CuAsTe in Pnma, (011) surface
functional: RPBE
remark: on (011), next to As and Te
final-state energy E$_{FS}$ for H$_{2}$ dissociation (adjacent fragments, RPBE): 0.63 eV

Cu2CoO5 in C2/c, (10-1) surface
functional: RPBE
remark: on (10−1), next to O
final-state energy E$_{FS}$ for H$_{2}$ dissociation (adjacent fragments, RPBE): -3.07 eV

orthorhombic MgCuZn in No. 74, (211)-oriented surface
functional: RPBE
remark: on (211), next to Cu and Zn
final-state energy E$_{FS}$ for H$_{2}$ dissociation (adjacent fragments, RPBE): -0.02 eV

hexagonal Zr$_{2}$NbB$_{6}$ in No. 191, (10$\bar{1}$3)-oriented surface
functional: RPBE
remark: on (10−13), next to B, Nb and Zr
final-state energy E$_{FS}$ for H$_{2}$ dissociation (adjacent fragments, RPBE): -1.18 eV

orthorhombic YPdAg in No. 63, (130)-oriented surface
functional: RPBE
remark: on (130), next to Pd and Y
final-state energy E$_{FS}$ for H$_{2}$ dissociation (adjacent fragments, RPBE): -0.49 eV

orthorhombic BaCu$_{3}$O$_{4}$ in No. 65, (001)-oriented surface
functional: RPBE
remark: on (001), next to Cu and O
final-state energy E$_{FS}$ for H$_{2}$ dissociation (adjacent fragments, RPBE): 0.37 eV